When the reaction Mo(PF)F2* → MoF2* + PF* on Mo(110) is calculated with r2SCAN+rVV10//rev-vdW-DF2 (remark: the same calculation in rev-vdW-DF2 missed its lab check), the forward activation barrier from the adsorbed reactant is 0.40 eV.

When CH₂CNHCH* → CH₂CNHC* + H* on Rh(111) is calculated with RPBE//rev-vdW-DF2, the forward activation barrier from the adsorbed reactant is 0.98 eV.

We ran RPBE//rev-vdW-DF2 on the reaction PF* → F* + P* on Mo/N-terminated β-Mo2N(001) (remark: the saddle is mainly another motion than the bond's breaking) and found that its forward activation barrier from the adsorbed reactant is 0.45 eV.

When CCHC(CC)CHCHCC(a) → CCHCCHCHCC(a) + C2(a) on oxygen-precovered ruthenium (0001) at 7.9 O nm⁻² (in-plane cell area 1.02 nm²) is calculated with rev-vdW-DF2 (remark: this method missed its lab check on clean surfaces' barriers; the layer rearranges into a higher form than its reference, and a lower one may exist), the forward activation barrier from the adsorbed reactant is 1.55 eV, the reverse Ea relative to isolated adsorbed products is 0.80 eV and the change in transition-state energy from the clean surface, with both energies relative to the gas is 3.32 eV.

When Ir(CH₂CHCH₂)(CO)₃* → Ir(CH₂CCH₂)(CO)₃* + H* on Ir(111) is calculated with rev-vdW-DF2 (remark: this method missed its lab check; a bond is so stretched that an adsorbate may be little more than its pieces; a ligand is bound by another atom than usual; the barrier may be far too high, as the path may not begin at the reactant's lowest pose; it probably has a faster way to split), the forward activation barrier from the adsorbed reactant is 0.44 eV.

We ran r2SCAN+rVV10//rev-vdW-DF2 on the dissociation of adsorbed SiClI₂ into adsorbed SiClI and I on Si/Ti-terminated C54 TiSi₂(131) (a < b < c setting) (remark: the same calculation in rev-vdW-DF2 missed its lab check) and found that its forward activation barrier from the adsorbed reactant is 0.05 eV.

We ran RPBE//rev-vdW-DF2 on *SiClF₃ → *SiF₃ + *Cl on t-WSi₂(112) (tetragonal phase, Si-terminated) (remark: the reactant is unbound in this method, so this means little) and found that its forward activation barrier from the adsorbed reactant is 0.69 eV.

When the reaction Al(CH2CHCH2)Cl* → Al(CH2CHCH2)* + Cl* on Al/Rh-terminated RhAl(110) is calculated with optB88-vdW//rev-vdW-DF2 (remark: the same calculation in rev-vdW-DF2 missed its lab check), the forward activation barrier from the adsorbed reactant is 0.53 eV.

When the reaction Al(CH3)3* → Al(CH3)2* + CH3* on Al/Ni-terminated NiAl(110) precovered with 0.6 iPr-amd per nm² (1.64 nm² cell, iPr-amd: N,N'-diisopropylacetamidinate) is calculated with rev-vdW-DF2 (remark: this method missed its lab check on clean surfaces' barriers), the forward activation barrier from the adsorbed reactant is 0.14 eV and the Ea,app (from the gas-phase reactant) is -0.82 eV.

When the dissociation of SiBrI* into SiI* and Br* on Si-terminated hexagonal MoSi₂(101̄1) is calculated with RPBE//rev-vdW-DF2 (remark: the surface itself rearranges), the forward activation barrier from the adsorbed reactant is 0.15 eV.

When H abstraction from adsorbed SiHOC(CH₃)(CHC(CH₃)(O)), giving SiOC(CH₃)(CHC(CH₃)(O))* + H*, on Co/Si-terminated CoSi(100) is calculated with RPBE//rev-vdW-DF2, the forward activation barrier from the adsorbed reactant is 0.41 eV.